Calculated properties

N12 gives the (100) face of orthorhombic Hf₂ZrN (Cmmm) (d_slab = 9.6 Å) a work function Φ of 3.8 eV.
r2SCAN+SOC gives the (100) face of tetragonal Zr₂Rh₂Ag (P4/mbm) (d_slab = 11.2 Å) a work function Φ of 3.8 eV.